Task: estimate the DFT (r2SCAN) result for palladium on the copper site (PdCu) (6-fold site) in rhombohedral CuFeSb (space group R-3m) (1 in 8).
Answer: DOS within ~0.4 eV of EF 0.661 states/eV per atom, spin polarisation near the Fermi level -39.69 %, cell spin magnetic moment 18.27 μ_B and maximum atom-resolved spin moment 2.466 μ_B